First-principles data

Formula, Symmetry, Functional, Theoretical E_gap [eV]
orthorhombic BeSiN2, Pna21, HSE06 hybrid DFT, 6.46